Simulation summary

hexagonal SnS₂ (space group P6₃/mmc, hexagonal) by r2SCAN+rVV10 → step in the vacuum level across a free layer 0.00 eV